{"compound": "elemental silicon", "system": "C–N defect pair (C_{Si}–N_{Si}), charge 0, spin 1/2, about C3v symmetry, nucleus: Si with 4 Si at 2.35 to 2.40 Å, 3.74 Å from the atom with the most spin, mean of 6 alike", "method": "PBEsol on HSE06 geometries", "remark": "sensitive to the k-mesh", "integrated spin magnetization in the atom's Voronoi volume [electrons]": 0.010}
{"compound": "4H-SiC", "space_group": "P63mc", "system": "interstitial W, 4H polytype, charge +3, spin 1/2, about Cs symmetry, nucleus: C with 4 Si at 1.83 to 1.90 Å, 3.94 Å from the atom with the most spin, mean of 2 alike", "method": "r2SCAN on HSE06 geometries", "integrated spin magnetization in the atom's Voronoi volume [electrons]": 0.017}
{"compound": "monoclinic hafnium(IV) oxide", "space_group": "P21/c", "system": "Al–F defect pair (Al_{Hf}–F_{O}), charge +1, spin 1/2, on the O site with 3 Hf at a mean 2.08 Å, about C1 symmetry, nucleus: Hf with 6 O at 2.02 to 2.23 Å and 1 F at 2.21 Å, 2.19 Å from the atom with the most spin", "method": "HSE06", "remark": "a lower, rearranged state exists", "integrated spin magnetization in the atom's Voronoi volume [electrons]": -0.005, "integrated d spin density inside the atomic PAW sphere [electrons]": -0.006}